Task: estimate the optB86b-vdW result for rocksalt BaO (space group Fm-3m, No. 225).
Answer: cell length a 5.521 Å
In the lab, it shows a = 5.523 Å (face-centred cubic).